{"compound": "NaBeAs", "space_group": "P4/nmm", "method": "HSE06", "E_form [eV/atom]": -0.5}
{"compound": "tetragonal HoIn2O4Cl", "space_group": "P4/mmm", "method": "SevenNet-0 (machine-learned potential)", "E_form [eV/atom]": -1.9}
{"compound": "Hg2Sn2STe3", "space_group": "Pmmm", "method": "GGA-PBEsol", "E_form [eV/atom]": -0.2}
{"compound": "rhombohedral Ti3V3Ir2", "space_group": "R32", "method": "LDA", "remark": "doubtful: it includes the strain energy of another functional's geometry", "E_form [eV/atom]": -0.5}
{"compound": "Ba2IrCuZn4", "space_group": "Amm2", "method": "SOGGA", "remark": "doubtful: it includes the strain energy of another functional's geometry", "E_form [eV/atom]": -0.2}
{"compound": "rhombohedral NiAgPt5", "space_group": "R3m", "method": "SOGGA", "remark": "doubtful: it includes the strain energy of another functional's geometry", "E_form [eV/atom]": 0.0}
{"compound": "tetragonal CdCrRh2", "space_group": "P4/mmm", "method": "r2SCAN-L", "E_form [eV/atom]": -0.1}
{"compound": "tetragonal Ce2MoO6", "space_group": "I-42m", "method": "rMS-RPBEl", "E_form [eV/atom]": -2.7}
{"compound": "cubic YbCu2", "space_group": "Fd-3m", "method": "r2SCAN-L", "E_form [eV/atom]": -0.3}
{"compound": "hexagonal ScFe5", "space_group": "P6/mmm", "method": "MACE-MPA-0 (machine-learned potential)", "E_form [eV/atom]": -0.1}
{"compound": "Sr2AuPd3Ga4", "space_group": "P-4m2", "method": "PET-OMat-S (machine-learned potential)", "E_form [eV/atom]": -0.7}
{"compound": "cubic InS", "space_group": "Pm-3m", "method": "PET-MAD-S 1.6 (machine-learned potential)", "E_form [eV/atom]": -0.2, "measured": "InS (Pnnm): formation enthalpy = -140.6 kJ/mol (298 K)"}
{"compound": "LaMgGa", "space_group": "P63/mmc", "method": "OFR2", "remark": "doubtful: it includes the strain energy of another functional's geometry", "E_form [eV/atom]": -0.4}
{"compound": "monoclinic SrLaAgZn", "space_group": "Cm", "method": "HSE06", "remark": "doubtful: it includes the strain energy of another functional's geometry", "E_form [eV/atom]": -0.2}
{"compound": "ZrRhGa", "space_group": "P-62m", "method": "vdW-DF-C09", "E_form [eV/atom]": -0.8}
{"compound": "trigonal NbMoSi2C4", "space_group": "P3m1", "method": "GGA-PBEsol", "E_form [eV/atom]": 0.1}